First-principles data

When NiPd5Se in #123 is calculated with r2SCAN meta-GGA, the shortest Pd–Se distance is 2.55 angstrom, the shortest Ni–Pd distance is 2.72 angstrom and the nearest-neighbour spacing d(Pd–Pd) is 2.72 angstrom.